Relaxed structures from a DFT study of these cases:
- N on Si's site with added H near the interface of pseudomorphic Si0.75Ge0.25 on Si(001)
- N on Si's site near the interface of pseudomorphic Si0.75Ge0.25 on Si(001)

They can include metastable forms and reference structures, such as a clean host or a free molecule. Learned potentials proposed many of the starting structures, and made any amorphous part.

A periodic cell (Ge30HNSi209), relaxed in r2SCAN:
241
Lattice="12.174 0 0 0 12.174 0 0 0 32.9198" pbc="T T T"
Si 7.916 0.599 0.694
Si 11.564 1.854 0.701
Si 3.038 3.032 0.717
Si 6.681 4.287 0.696
Ge 10.343 5.476 0.722
Si 1.829 6.685 0.714
Si 5.469 7.927 0.713
Ge 9.121 9.136 0.72
Ge 0.629 10.309 0.697
Si 4.271 11.564 0.722
Ge 0.014 0.025 2.098
Si 3.659 1.214 2.09
Ge 7.311 2.443 2.093
Si 10.969 3.634 2.117
Si 2.408 4.851 2.071
Si 6.107 6.11 2.066
Si 9.751 7.31 2.13
Si 1.231 8.48 2.118
Si 4.859 9.738 2.101
Si 8.475 10.979 2.099
Si 1.864 0.609 3.482
Si 5.47 1.796 3.474
Si 9.163 3.028 3.492
Si 0.604 4.278 3.475
Ge 4.25 5.498 3.451
Si 7.913 6.711 3.453
Si 11.582 7.896 3.492
Si 3.039 9.137 3.482
Si 6.675 10.35 3.478
Ge 10.308 11.567 3.513
Si 7.303 8.515 4.817
Si 2.462 10.974 4.848
Si 6.088 0.001 4.857
Si 9.721 1.242 4.914
Ge 1.21 2.435 4.884
Ge 4.871 3.626 4.89
Ge 8.535 4.878 4.87
Si 0.008 6.08 4.877
Si 3.615 7.32 4.859
Si 10.975 9.71 4.851
Si 7.886 0.634 6.246
Si 1.828 6.689 6.25
Ge 5.482 7.884 6.228
Ge 9.146 9.074 6.236
Si 4.262 11.611 6.223
Si 11.537 1.827 6.291
Si 3.032 3.05 6.299
Si 6.708 4.251 6.279
Si 10.385 5.464 6.273
Ge 0.614 10.37 6.255
Si 3.655 1.224 7.638
Si 7.302 2.438 7.64
Si 2.433 4.877 7.643
Si 6.084 6.05 7.646
Si 1.216 8.505 7.618
Ge 4.883 9.783 7.629
Ge 8.534 10.969 7.645
Si 12.163 0.034 7.677
Si 10.961 3.651 7.664
Si 9.742 7.241 7.658
Si 1.835 0.631 9.015
Si 5.474 1.855 9.001
Si 9.124 3.03 9.018
Si 0.62 4.266 9.027
Si 4.265 5.442 9.011
Si 7.909 6.647 8.998
Ge 3.013 9.15 9.043
Si 6.708 10.343 9.04
Ge 11.584 7.896 9.053
Si 10.358 11.585 9.063
Ge 6.114 0.03 10.401
Si 9.7 1.225 10.42
Si 1.253 2.453 10.383
Si 4.864 3.641 10.409
Si 8.496 4.844 10.376
Ge 3.658 7.259 10.438
Ge 7.307 8.484 10.418
Si 10.955 9.76 10.427
Si 2.388 11.004 10.416
Si 0.079 6.056 10.454
Ge 11.586 1.793 11.761
Si 3.039 3.062 11.792
Si 6.687 4.274 11.769
Ge 10.333 5.511 11.751
Si 5.484 7.84 11.838
Si 9.137 9.168 11.793
Si 0.611 10.327 11.786
Ge 4.242 11.595 11.815
Si 7.899 0.656 11.857
Si 1.887 6.611 11.897
Si 9.709 7.348 13.147
Si 1.252 8.503 13.137
Si 3.591 1.272 13.198
Si 7.267 2.514 13.214
Ge 10.962 3.659 13.184
Si 6.078 6.023 13.219
Ge 4.877 9.7 13.197
Si 8.518 10.979 13.17
Si -0.001 12.12 13.168
Si 2.583 4.803 13.313
Si 1.814 0.542 14.525
Si 0.662 4.242 14.523
Si 7.915 6.719 14.515
Ge 11.562 7.937 14.516
Si 10.347 11.555 14.527
Si 9.102 3.091 14.552
Si 3.031 9.056 14.557
Si 6.71 10.392 14.553
Ge 5.373 1.962 14.686
Si 4.493 5.253 14.865
Ge 9.745 1.236 15.911
Ge 1.31 2.423 15.905
Si 8.438 4.881 15.902
H 5.814 5.538 15.892
Ge 12.165 6.047 15.925
Si 3.661 7.235 15.922
Si 7.287 8.537 15.906
Si 10.942 9.764 15.923
Si 2.445 10.908 15.902
Si 6.077 0.019 15.957
N 4.773 3.558 15.967
Si 6.36 4.324 16.968
Si 3.318 3.086 17.085
Si 7.893 0.617 17.307
Si 11.608 1.842 17.304
Si 10.277 5.447 17.283
Si 1.841 6.699 17.297
Si 5.457 7.933 17.28
Si 9.116 9.13 17.268
Si 0.608 10.351 17.27
Si 4.253 11.545 17.279
Si 7.175 2.516 18.49
Si 0.006 0 18.637
Si 3.7 1.258 18.569
Si 10.944 3.651 18.639
Si 2.526 4.838 18.552
Si 6.053 6.064 18.584
Si 9.727 7.299 18.627
Si 1.216 8.527 18.637
Si 4.866 9.742 18.649
Si 8.513 10.953 18.639
Si 1.849 0.651 19.945
Si 9.045 3.063 19.907
Si 0.655 4.244 19.928
Si 5.488 1.826 19.979
Si 4.266 5.488 19.995
Si 7.891 6.667 19.959
Si 11.559 7.911 19.983
Si 3.038 9.139 20
Si 6.692 10.347 20.003
Si 10.342 11.568 19.988
Si 9.692 1.242 21.301
Si 1.219 2.443 21.334
Si 4.869 3.65 21.343
Si 8.514 4.862 21.331
Si 0.03 6.073 21.312
Si 7.293 8.501 21.334
Si 10.952 9.74 21.346
Si 2.444 10.99 21.328
Si 6.087 0.006 21.352
Si 3.647 7.309 21.355
Si 7.91 0.61 22.708
Si 11.539 1.84 22.668
Si 3.041 3.05 22.706
Si 6.694 4.258 22.706
Si 10.362 5.465 22.674
Si 1.823 6.699 22.709
Si 5.476 7.911 22.712
Si 9.123 9.119 22.698
Si 0.611 10.368 22.691
Si 4.259 11.575 22.709
Si 12.156 0.016 24.048
Si 3.646 1.225 24.072
Si 7.302 2.434 24.072
Si 10.955 3.653 24.059
Si 2.433 4.873 24.071
Si 6.087 6.084 24.071
Si 9.748 7.292 24.05
Si 1.216 8.536 24.059
Si 4.867 9.743 24.068
Si 8.518 10.951 24.063
Si 1.811 0.618 25.422
Si 5.475 1.828 25.434
Si 9.131 3.044 25.43
Si 0.605 4.263 25.429
Si 4.26 5.479 25.434
Si 7.922 6.69 25.424
Si 11.565 7.918 25.422
Si 3.04 9.135 25.429
Si 6.693 10.349 25.431
Si 10.344 11.567 25.425
Si 6.082 0 26.797
Si 9.737 1.218 26.796
Si 1.213 2.44 26.797
Si 4.868 3.653 26.798
Si 8.521 4.867 26.796
Si 12.172 6.092 26.792
Si 3.65 7.308 26.792
Si 7.31 8.519 26.788
Si 10.955 9.741 26.791
Si 2.427 10.964 26.787
Si 7.908 0.61 28.159
Si 11.564 1.829 28.162
Si 3.042 3.046 28.16
Si 6.693 4.259 28.162
Si 10.346 5.478 28.158
Si 1.826 6.699 28.157
Si 5.481 7.911 28.15
Si 9.13 9.134 28.157
Si 0.608 10.35 28.155
Si 4.253 11.569 28.157
Si 0.004 0.001 29.522
Si 3.651 1.221 29.528
Si 7.299 2.433 29.528
Si 10.955 3.655 29.531
Si 2.435 4.874 29.522
Si 6.079 6.086 29.522
Si 9.733 7.303 29.519
Si 1.22 8.525 29.521
Si 4.871 9.736 29.512
Si 8.52 10.961 29.525
Si 1.827 0.609 30.892
Si 5.474 1.827 30.9
Si 9.124 3.041 30.891
Si 0.615 4.265 30.89
Si 4.256 5.481 30.896
Si 7.902 6.698 30.882
Si 11.563 7.909 30.876
Si 3.054 9.125 30.885
Si 6.69 10.351 30.884
Si 10.351 11.573 30.884
Si 8.495 4.868 32.241
Si 0.018 6.098 32.248
Si 7.275 8.518 32.244
Si 10.953 9.736 32.224
Si 2.474 10.959 32.243
Si 9.743 1.219 32.262
Si 1.219 2.437 32.257
Si 4.857 3.654 32.266
Si 3.649 7.305 32.268
Si 6.087 12.171 32.261

A periodic cell (Ge30HNSi209, charge -1, net moment 1 μB), relaxed in r2SCAN:
241
Lattice="12.174 0 0 0 12.174 0 0 0 32.9198" pbc="T T T"
Si 7.918 0.591 0.693
Si 11.566 1.845 0.697
Si 3.04 3.023 0.714
Si 6.683 4.278 0.694
Ge 10.346 5.467 0.719
Si 1.832 6.677 0.711
Si 5.474 7.917 0.709
Ge 9.124 9.128 0.718
Ge 0.631 10.302 0.695
Si 4.273 11.556 0.72
Ge 0.018 0.016 2.096
Si 3.665 1.205 2.088
Ge 7.315 2.434 2.092
Si 10.972 3.622 2.113
Si 2.412 4.841 2.067
Si 6.112 6.099 2.062
Si 9.756 7.301 2.126
Si 1.236 8.471 2.113
Si 4.867 9.728 2.095
Si 8.479 10.97 2.097
Ge 4.257 5.481 3.447
Si 7.92 6.695 3.449
Si 1.872 0.594 3.478
Si 5.477 1.781 3.473
Si 9.169 3.015 3.491
Si 0.61 4.261 3.467
Si 11.589 7.881 3.485
Si 3.05 9.119 3.473
Si 6.683 10.335 3.476
Ge 10.315 11.554 3.51
Si 7.313 8.497 4.811
Si 10.986 9.694 4.844
Si 2.478 10.954 4.836
Si 9.729 1.228 4.912
Ge 1.22 2.42 4.878
Ge 4.879 3.61 4.888
Ge 8.544 4.864 4.87
Si 0.014 6.061 4.867
Si 3.623 7.302 4.851
Si 6.098 12.159 4.854
Si 7.897 0.614 6.245
Si 1.836 6.659 6.236
Ge 5.492 7.86 6.22
Ge 9.159 9.052 6.229
Ge 0.637 10.344 6.239
Si 4.273 11.589 6.219
Si 11.549 1.809 6.285
Si 3.041 3.029 6.297
Si 6.718 4.232 6.278
Si 10.397 5.446 6.271
Si 3.668 1.202 7.633
Si 7.315 2.418 7.639
Si 2.445 4.856 7.641
Si 6.094 6.03 7.645
Si 1.223 8.47 7.6
Ge 4.892 9.755 7.621
Ge 8.549 10.943 7.638
Si 0.022 0.009 7.654
Si 10.979 3.633 7.66
Si 9.755 7.223 7.657
Si 1.851 0.612 9.013
Si 5.486 1.83 8.998
Si 9.144 3.007 9.01
Si 0.637 4.244 9.029
Si 4.277 5.417 9.012
Si 7.922 6.625 8.996
Ge 3.018 9.102 9.022
Si 6.72 10.309 9.03
Si 10.4 11.544 9.027
Ge 11.602 7.87 9.053
Si 9.759 1.181 10.367
Si 1.284 2.439 10.393
Si 4.877 3.616 10.409
Si 8.509 4.821 10.371
Ge 3.667 7.229 10.443
Ge 7.311 8.454 10.424
Si 10.973 9.736 10.424
Si 2.388 10.952 10.379
Ge 6.13 12.168 10.384
Si 0.097 6.033 10.461
Ge 10.345 5.488 11.75
Si 7.975 0.593 11.776
Ge 11.606 1.778 11.755
Si 3.063 3.054 11.815
Si 6.706 4.236 11.763
Si 9.153 9.136 11.787
Si 0.625 10.313 11.787
Ge 4.239 11.527 11.764
Si 1.902 6.581 11.914
Si 5.495 7.784 11.852
Si 3.629 1.2 13.136
Si 7.356 2.422 13.103
Si 9.713 7.32 13.149
Si 1.261 8.488 13.14
Ge 10.968 3.639 13.188
Si 6.065 5.957 13.244
Ge 4.891 9.666 13.191
Si 8.542 10.949 13.157
Si 0.03 12.119 13.175
Si 2.619 4.802 13.362
Si 1.851 0.571 14.524
Ge 5.52 1.752 14.45
Si 9.098 3.06 14.534
Si 0.664 4.245 14.52
Si 7.919 6.67 14.511
Ge 11.563 7.93 14.517
Si 6.74 10.33 14.546
Si 10.363 11.549 14.521
Si 3.028 9.078 14.564
Si 4.493 5.301 14.999
Ge 9.751 1.228 15.91
Ge 1.343 2.455 15.921
Si 8.395 4.829 15.901
H 5.915 5.706 15.871
Ge 12.15 6.043 15.932
Si 7.295 8.488 15.9
Si 10.943 9.761 15.921
Si 2.447 10.935 15.901
Si 6.11 12.141 15.905
Si 3.638 7.287 15.955
N 4.639 3.955 16.27
Si 6.267 4.429 17.006
Si 3.28 3.222 17.175
Si 7.873 0.646 17.294
Si 11.617 1.862 17.293
Si 10.243 5.439 17.27
Si 1.813 6.722 17.318
Si 5.447 7.976 17.296
Si 9.107 9.138 17.264
Si 0.604 10.373 17.268
Si 4.262 11.599 17.257
Si 7.133 2.562 18.474
Si -0.001 0.023 18.635
Si 3.694 1.314 18.556
Si 10.92 3.66 18.64
Si 2.437 4.885 18.637
Si 6.034 6.129 18.629
Si 9.711 7.304 18.621
Si 1.196 8.555 18.645
Si 4.858 9.798 18.644
Si 8.499 10.977 18.626
Si 1.849 0.676 19.934
Si 9.013 3.072 19.894
Si 5.479 1.843 19.982
Si 0.589 4.276 19.978
Si 4.237 5.518 20.016
Si 7.882 6.702 19.979
Si 11.537 7.928 19.985
Si 3.031 9.167 19.995
Si 6.685 10.376 20.005
Si 10.329 11.587 19.98
Si 9.676 1.26 21.296
Si 1.201 2.457 21.338
Si 4.853 3.668 21.345
Si 8.497 4.875 21.329
Si 12.163 6.105 21.343
Si 7.284 8.533 21.346
Si 10.933 9.76 21.345
Si 2.432 11.014 21.325
Si 6.075 0.027 21.358
Si 3.631 7.341 21.368
Si 7.9 0.628 22.711
Si 11.523 1.85 22.669
Si 3.026 3.064 22.706
Si 6.679 4.274 22.707
Si 10.329 5.486 22.693
Si 1.805 6.721 22.716
Si 5.464 7.934 22.72
Si 9.111 9.144 22.709
Si 0.598 10.384 22.686
Si 4.248 11.589 22.711
Si 12.142 0.028 24.049
Si 3.635 1.239 24.072
Si 7.292 2.451 24.073
Si 10.942 3.665 24.06
Si 2.42 4.889 24.071
Si 6.075 6.1 24.072
Si 9.726 7.312 24.062
Si 1.201 8.555 24.064
Si 4.855 9.761 24.075
Si 8.507 10.972 24.072
Si 1.801 0.627 25.421
Si 5.465 1.838 25.434
Si 9.121 3.054 25.432
Si 0.594 4.273 25.429
Si 4.249 5.49 25.433
Si 7.904 6.704 25.433
Si 11.551 7.929 25.426
Si 3.029 9.147 25.432
Si 6.683 10.363 25.436
Si 10.335 11.578 25.432
Si 6.074 0.012 26.799
Si 9.73 1.229 26.799
Si 1.205 2.448 26.796
Si 4.86 3.663 26.797
Si 8.512 4.877 26.798
Si 12.163 6.1 26.792
Si 3.64 7.317 26.792
Si 7.297 8.531 26.794
Si 10.945 9.75 26.796
Si 2.418 10.975 26.789
Si 7.902 0.615 28.161
Si 11.559 1.835 28.163
Si 3.037 3.05 28.159
Si 6.686 4.264 28.161
Si 10.34 5.482 28.159
Si 1.819 6.703 28.157
Si 5.471 7.917 28.153
Si 9.122 9.139 28.161
Si 0.601 10.354 28.157
Si 4.246 11.574 28.158
Si -0.001 0.005 29.522
Si 3.646 1.225 29.528
Si 7.295 2.437 29.528
Si 10.952 3.659 29.531
Si 2.431 4.877 29.521
Si 6.074 6.089 29.521
Si 9.729 7.306 29.519
Si 1.215 8.528 29.522
Si 4.865 9.741 29.514
Si 8.515 10.964 29.526
Si 1.825 0.607 30.892
Si 5.472 1.826 30.899
Si 9.123 3.04 30.89
Si 0.613 4.263 30.889
Si 4.254 5.479 30.894
Si 7.901 6.696 30.88
Si 11.561 7.907 30.875
Si 3.051 9.124 30.885
Si 6.687 10.349 30.884
Si 10.348 11.572 30.883
Si 8.495 4.865 32.239
Si 0.018 6.094 32.246
Si 7.276 8.514 32.242
Si 10.953 9.733 32.222
Si 2.473 10.957 32.242
Si 9.742 1.216 32.26
Si 1.219 2.434 32.256
Si 4.857 3.651 32.264
Si 3.65 7.302 32.266
Si 6.087 12.169 32.26

A periodic cell (Ge30HNSi209, charge +1, net moment 1 μB), relaxed in r2SCAN:
241
Lattice="12.174 0 0 0 12.174 0 0 0 32.9198" pbc="T T T"
Si 7.917 0.596 0.695
Si 11.565 1.849 0.699
Si 3.041 3.028 0.716
Si 6.684 4.282 0.696
Ge 10.346 5.47 0.72
Si 1.832 6.681 0.712
Si 5.473 7.921 0.71
Ge 9.123 9.132 0.719
Ge 0.63 10.306 0.697
Si 4.272 11.561 0.722
Ge 0.013 0.021 2.098
Si 3.66 1.211 2.091
Ge 7.31 2.44 2.095
Si 10.966 3.626 2.115
Si 2.407 4.846 2.067
Si 6.108 6.104 2.063
Si 9.752 7.305 2.126
Si 1.232 8.476 2.113
Si 4.863 9.732 2.095
Si 8.475 10.974 2.099
Ge 4.256 5.479 3.445
Si 7.92 6.694 3.447
Si 1.869 0.595 3.479
Si 5.476 1.781 3.474
Si 9.167 3.013 3.493
Si 0.608 4.259 3.466
Si 11.588 7.88 3.483
Si 3.049 9.119 3.471
Si 6.68 10.336 3.476
Ge 10.313 11.553 3.509
Si 3.617 7.301 4.848
Si 7.308 8.498 4.809
Si 10.981 9.694 4.843
Si 2.475 10.954 4.834
Si 9.722 1.225 4.915
Ge 1.212 2.422 4.88
Ge 4.873 3.612 4.888
Ge 8.538 4.865 4.87
Si 0.007 6.06 4.865
Si 6.093 12.159 4.857
Si 7.893 0.605 6.249
Si 1.833 6.649 6.229
Ge 5.491 7.852 6.213
Ge 9.157 9.045 6.225
Ge 0.638 10.337 6.233
Si 4.27 11.586 6.219
Si 11.543 1.807 6.286
Si 3.038 3.024 6.295
Si 6.716 4.228 6.276
Si 10.394 5.443 6.27
Si 0.02 0.003 7.645
Si 3.662 1.201 7.636
Si 7.311 2.416 7.639
Si 2.438 4.852 7.64
Si 6.087 6.027 7.643
Si 1.215 8.458 7.59
Ge 4.885 9.746 7.612
Ge 8.541 10.929 7.641
Si 10.967 3.634 7.663
Si 9.744 7.22 7.658
Si 1.844 0.605 9.011
Si 5.486 1.822 8.995
Si 9.134 3.006 9.017
Si 0.631 4.238 9.027
Si 4.274 5.407 9.008
Si 7.914 6.614 8.999
Ge 11.598 7.865 9.048
Ge 3.014 9.082 9.005
Si 6.713 10.28 9.029
Si 10.406 11.529 9.015
Si 9.772 1.17 10.346
Si 1.269 2.436 10.395
Si 4.877 3.612 10.408
Si 8.489 4.819 10.387
Ge 3.666 7.221 10.44
Ge 7.294 8.428 10.444
Si 10.967 9.728 10.425
Si 2.37 10.927 10.356
Ge 6.127 12.15 10.365
Si 0.08 6.029 10.455
Si 8.001 0.553 11.732
Ge 4.227 11.48 11.714
Ge 11.596 1.776 11.762
Si 3.069 3.022 11.803
Si 6.692 4.213 11.792
Ge 10.335 5.482 11.753
Si 9.151 9.119 11.787
Si 0.62 10.313 11.788
Si 1.885 6.603 11.895
Si 5.477 7.751 11.887
Si 3.621 1.133 13.078
Si 7.387 2.363 13.05
Si 1.248 8.496 13.15
Ge 10.943 3.64 13.199
Si 9.704 7.311 13.154
Ge 4.884 9.658 13.188
Si 8.551 10.935 13.15
Si 0.032 12.126 13.182
Si 2.547 4.79 13.313
Si 6.048 5.925 13.316
Ge 5.564 1.595 14.331
Si 1.865 0.585 14.522
Si 9.064 3.05 14.539
Si 0.632 4.255 14.536
Si 7.908 6.676 14.534
Ge 11.549 7.939 14.525
Si 6.756 10.292 14.535
Si 10.366 11.554 14.52
Si 3.022 9.106 14.565
Si 4.306 5.333 14.921
H 5.196 2.801 15.173
Ge 9.775 1.242 15.909
Ge 1.397 2.494 15.921
Si 8.328 4.833 15.905
Ge 12.12 6.058 15.946
Si 7.304 8.49 15.912
Si 10.943 9.777 15.928
Si 2.446 10.958 15.909
Si 6.136 12.085 15.886
Si 3.617 7.323 15.965
N 4.668 4.276 16.381
Si 3.318 3.359 17.204
Si 6.314 4.364 17.183
Si 4.277 11.62 17.249
Si 7.89 0.639 17.273
Si 11.65 1.889 17.293
Si 10.2 5.451 17.282
Si 1.79 6.748 17.332
Si 5.452 7.982 17.294
Si 9.113 9.155 17.276
Si 0.606 10.396 17.273
Si 3.724 1.37 18.526
Si 7.168 2.519 18.526
Si 0.009 0.05 18.637
Si 10.924 3.681 18.638
Si 9.71 7.326 18.636
Si 4.857 9.814 18.647
Si 8.505 10.994 18.638
Si 2.418 4.945 18.682
Si 6.042 6.166 18.668
Si 1.191 8.586 18.657
Si 1.87 0.716 19.918
Si 9.043 3.088 19.921
Si 5.475 1.86 20.007
Si 0.577 4.301 20
Si 4.238 5.551 20.044
Si 7.894 6.735 20.007
Si 11.54 7.947 19.997
Si 3.035 9.188 20.003
Si 6.69 10.388 20.01
Si 10.341 11.607 19.986
Si 9.684 1.268 21.314
Si 1.205 2.477 21.341
Si 8.5 4.897 21.344
Si 2.442 11.048 21.318
Si 6.079 0.038 21.368
Si 4.854 3.695 21.362
Si 12.16 6.131 21.362
Si 3.631 7.374 21.39
Si 7.287 8.561 21.369
Si 10.937 9.781 21.353
Si 7.905 0.641 22.722
Si 11.533 1.864 22.679
Si 3.027 3.083 22.716
Si 6.685 4.291 22.721
Si 10.331 5.504 22.709
Si 1.807 6.741 22.731
Si 5.47 7.956 22.738
Si 9.12 9.166 22.723
Si 0.608 10.408 22.685
Si 4.252 11.607 22.72
Si 12.147 0.042 24.058
Si 3.636 1.257 24.079
Si 7.293 2.466 24.083
Si 10.946 3.681 24.069
Si 2.421 4.907 24.081
Si 6.077 6.119 24.084
Si 9.727 7.332 24.075
Si 1.203 8.58 24.07
Si 4.856 9.783 24.089
Si 8.51 10.99 24.086
Si 1.806 0.641 25.43
Si 5.468 1.853 25.442
Si 9.126 3.067 25.44
Si 0.598 4.287 25.438
Si 4.253 5.504 25.443
Si 7.908 6.72 25.444
Si 11.556 7.947 25.433
Si 3.032 9.163 25.442
Si 6.687 10.379 25.448
Si 10.341 11.593 25.441
Si 6.074 0.028 26.808
Si 9.732 1.243 26.807
Si 1.206 2.462 26.803
Si 4.86 3.677 26.804
Si 8.514 4.89 26.804
Si 12.165 6.117 26.797
Si 3.641 7.332 26.8
Si 7.296 8.546 26.804
Si 10.946 9.766 26.804
Si 2.418 10.99 26.799
Si 7.905 0.628 28.168
Si 11.562 1.846 28.17
Si 3.039 3.061 28.166
Si 6.69 4.275 28.167
Si 10.344 5.495 28.163
Si 1.821 6.715 28.163
Si 5.472 7.928 28.16
Si 9.124 9.151 28.168
Si 0.603 10.366 28.165
Si 4.248 11.586 28.166
Si 12.172 0.017 29.529
Si 3.645 1.237 29.534
Si 7.294 2.449 29.534
Si 10.952 3.671 29.535
Si 2.43 4.888 29.526
Si 6.073 6.1 29.526
Si 9.728 7.318 29.524
Si 1.214 8.54 29.528
Si 4.864 9.753 29.52
Si 8.514 10.976 29.532
Si 1.826 0.616 30.897
Si 5.473 1.834 30.903
Si 9.125 3.048 30.894
Si 0.615 4.271 30.893
Si 4.255 5.486 30.897
Si 7.902 6.704 30.884
Si 11.562 7.915 30.88
Si 3.051 9.132 30.89
Si 6.688 10.358 30.889
Si 10.349 11.58 30.887
Si 8.493 4.873 32.242
Si 0.015 6.102 32.249
Si 7.273 8.523 32.244
Si 10.95 9.742 32.226
Si 2.471 10.966 32.246
Si 6.084 0.004 32.264
Si 9.74 1.224 32.264
Si 1.217 2.443 32.26
Si 4.854 3.66 32.267
Si 3.648 7.31 32.268
